Computed values

Task: estimate the DFT-r2SCAN result for RhLi$_6$KO$_6$ (R$\bar{3}$m).
Answer: nearest neighbours (Li–O) 1.91 Å, nearest neighbours (Rh–O) 1.99 Å and nearest neighbours (K–Li) 2.94 Å

Q: What does DFT-HSE06 give for CrCe$_3$Na$_3$O$_8$ (R$\bar{3}$m)?
A: The calculated band gap is 0.00 eV.